crystal; space group; case; functional; result
BaW2O6; C2/m, no. 12; -; r²SCAN+U; "per-atom electron population of the occupied Ba(5p) states 5.9; mean energy of the filled barium 5p states measured from the valence band edge -12.05 eV; per-atom electron population of the occupied W(5d) states 3.2; mean energy of the filled tungsten 5d states measured from the valence band edge -4.93 eV; per-atom electron population of the occupied O(2p) states 4.9; mean energy of the filled oxygen 2p states measured from the valence band edge -4.23 eV"
Ca3Ga2Si4; C2/m; -; DFT (r2SCAN); interband ε2 averaged over 800–2500 nm 22
Cs2NaLuBi2; Ibam, no. 72; -; r²SCAN shifted to the HSE06 gap + SOC; "computed optical absorption onset relative to Eg 0.53 eV; absorption threshold for vertical transitions at α = 10 μm⁻¹ 2.02 eV; direct absorption coefficient at 589 nm 16 per μm; photovoltaic efficiency limit of a 0.5 μm film from direct optical transitions 18.6 %"
Nd2Ni2Cd; P4/mbm, no. 127; -; DFT (r2SCAN); "unscreened intraband plasma energy 3.47 eV; lowest of the three principal unscreened plasma energies 3.32 eV; ħω of the lowest plasmon 9.43 eV; negative of the ratio of the real to the imaginary part of the permittivity at 633 nm 0.23; solar absorptance of an opaque sample 36 %; T_vis of a 10 nm film 22 %"
Ag2S3; Fdd2; -; r²SCAN+rVV10; "Ag-site Vzz 12.2 ×10²¹ V/m²; EFG asymmetry parameter η at the Ag site 0.40"
Gd5Pb3; P63/mcm, no. 193; -; DFT (r2SCAN); heat of formation -0.70 eV atom⁻¹
Mn2Co2RhPtAl2; P-4m2, no. 115; -; DFT (r2SCAN); volume 12.9 Å^3/atom
LaTaRu; P4/nmm; -; DFT (r2SCAN); "volume-normalised absorption cross-section of a small spherical particle in water over 400–700 nm 11 μm²/μm³; volume-normalised absorption cross-section of a small spherical particle in water over 700–1350 nm 5.3 μm²/μm³"
FeRh9Zn2; P4/mmm, no. 123; -; DFT (r2SCAN); "per-atom electron population of the occupied Fe(3d) states 6.4; band center ε_3d − EF of occupied Fe states -3.60 eV; per-atom electron population of the occupied Rh(4d) states 8.3; band center ε_4d − EF of occupied Rh states -2.66 eV; per-atom electron population of the occupied Zn(3d) states 10; band center ε_3d − EF of occupied Zn states -7.10 eV"
BaPd2Ge2; P4/nmm, no. 129; -; DFT (r2SCAN); "Ba 5d partial density of states at the Fermi level per eV per Ba atom 0.49; Pd 4d partial density of states at the Fermi level per eV per Pd atom 0.29; Ge 4s partial density of states at the Fermi level per eV per Ge atom 0.043; Ge 4p partial density of states at the Fermi level per eV per Ge atom 0.63"
La2PdAl3; R-3m, no. 166; -; DFT (r2SCAN); "Pd–Al nearest-neighbor distance 2.81 angstrom; La–Al nearest-neighbor distance 3.31 angstrom"
CuMg2TeO6; P1, no. 1; -; r²SCAN+U; magnetic moment 0.00 μB/atom
NiPd2Se6; C2/m, no. 12; -; r²SCAN+rVV10; "plasma energy 2.31 eV; r.m.s. Fermi speed 3.97 ×10⁵ m/s; ρ0λ product 37.8 ×10⁻¹⁶ Ω m²; lowest plasma frequency ωp 2.14 eV; largest intraband plasma frequency 2.45 eV; ρ × λ (best axis) 34.7 ×10⁻¹⁶ Ω m²"
Ba2LaCrO6; C2/m, no. 12; -; r²SCAN+U; "depth of the other spin channel's band edge below the valence band maximum 0.42 eV; energy separation between the spin-up and spin-down conduction band minima 0.85 eV"
Y3Cu4Au2; C2/m, no. 12; -; DFT (r2SCAN); electronic DOS at the Fermi energy 0.54 per eV per atom
VMn4Ga; C2/m; -; DFT (r2SCAN); "V 3d partial density of states at the Fermi level per eV per V atom 0.38; Mn 3d partial density of states at the Fermi level per eV per Mn atom 0.39; Ga 4s partial density of states at the Fermi level per eV per Ga atom 0.047; Ga 4p partial density of states at the Fermi level per eV per Ga atom 0.24"
Y2Sc2C3; C2/m; -; DFT (r2SCAN); "Sc–C nearest-neighbor distance 2.28 angstrom; Y–C nearest-neighbor distance 2.51 angstrom"
BaMg4Ag; Pmma, no. 51; -; DFT (r2SCAN); "Ba-site Vzz 3.52 ×10²¹ V/m²; EFG asymmetry parameter η at the Ba site 0.78; magnitude of the Ba quadrupole coupling constant 20.1 MHz; highest zero-field quadrupole resonance frequency of the Ba nuclei 11.0 MHz; Ag-site Vzz 3.77 ×10²¹ V/m²; EFG asymmetry parameter η at the Ag site 0.33"
YCuAs2; I4/mmm, no. 139; -; DFT (r2SCAN); electronic DOS at the Fermi energy 0.19 per eV per atom
Ra3SrPo4; Cmmm, no. 65; -; r²SCAN+rVV10; "average Bader volume per Ra atom 35.1 Å³; average Bader volume per Sr atom 22.9 Å³; average Bader volume per Po atom 62.1 Å³"
Ti8Sb; I4/mmm, no. 139; Mössbauer hyperfine parameters of 121Sb; DFT (r2SCAN); "Sb Mössbauer shift δ (w.r.t. InSb) 2.44 mm/s; eQV_zz(Sb) 2.43 mm/s; Sb-site Vzz -5.54 ×10²¹ V/m²; EFG asymmetry parameter η at the Sb site 0.00"
RbNiPu2Se4; Cmcm, no. 63; -; r²SCAN+rVV10; "Ni–Se nearest-neighbor distance 2.40 angstrom; Pu–Se nearest-neighbor distance 2.84 angstrom; Rb–Se nearest-neighbor distance 3.36 angstrom"
Sc2IrAgC; P4/mmm; -; DFT (r2SCAN); maximum ρλ over the transport axes 27.8 ×10⁻¹⁶ Ω m²
Ca2Pt4AuSi3; P-4m2, no. 115; -; DFT (r2SCAN); "unscreened intraband plasma energy 4.84 eV; lowest of the three principal unscreened plasma energies 4.00 eV; ħω of the lowest plasmon 14.80 eV; negative of the ratio of the real to the imaginary part of the permittivity at 633 nm 0.54; solar absorptance of an opaque sample 37 %; T_vis of a 10 nm film 36 %"